{"compound": "Ru6Ir", "space_group": "P-3m1, trigonal", "system": "+0.8% biaxial strain parallel to (10-10)", "method": "PBEsol", "electronic density of states near the Fermi level (within about 0.4 eV) [states/eV per atom]": 0.839, "strain energy E_s [meV atom⁻¹]": 3.590, "average in-plane stress (tensile positive) [GPa]": 5.591}